First-principles data

According to HSE06, Pd2AuAgSn4 (P-3m1) has a calculated band gap of 0.0 eV.

At the SCAN level, Ge3AsO4F3 (R3) shows a calculated band gap of 4.3 eV.

According to HSE06, the (100) surface of LaInOSe2 (P4/nmm) (8.2 Å film) has a calculated band gap of 2.4 eV.

At the HSE03 level, a (010) slab of orthorhombic Ag₂H₂F₅ (Immm) (slab thickness = 7.2 Å) shows a calculated band gap of 0.0 eV.

According to N12-SX, a (010) slab of monoclinic Bi₃PS₃ (P2₁/m) (slab thickness = 4.1 Å) has a calculated band gap of 1.7 eV.

At the r2SCAN+rVV10 level, tetragonal CaSc₄Ni₅ (P4/mmm) shows a calculated band gap of 0.0 eV.

According to HISS, orthorhombic V₃PN (Cmcm) has a calculated band gap of 0.0 eV. As measured, it has a band gap of 0 eV (filled Re3B type, a metal, no gap).

According to PBEsol, NdRuAsO (P4/nmm) has a calculated band gap of 0.0 eV.

At the AM05 level, a (110) slab of cubic TaW₂Mo (Fm3̄m) (slab thickness = 4.5 Å) shows a calculated band gap of 0.0 eV.

According to HSE06, a (110) slab of Fe₄Ir (~9 Å thick ({310} of the parent cubic lattice)) has a calculated band gap of 0.0 eV.

At the r2SCAN level, CoPd3Ni4 (I4/mmm) shows a calculated band gap of 0.0 eV.

According to HSE06, In3AlO6 (P-6m2) has a calculated band gap of 2.8 eV.

According to HSE06, the (100) surface of La2Rh2Au (P4/mbm) (7.4 Å film) has a calculated band gap of 0.0 eV.

According to HSE06, a (112̄0) slab of hexagonal Na₆AsBi (P6̄m2) (slab thickness = 5.2 Å) has a calculated band gap of 0.7 eV.

According to vdW-DF2, the (101) surface of Ti4Pt5Zn (P4/mmm) (11.1 Å film) has a calculated band gap of 0.0 eV.

At the r2SCAN level, cubic MgAg₂Zn (Fm3̄m) shows a calculated band gap of 0.0 eV.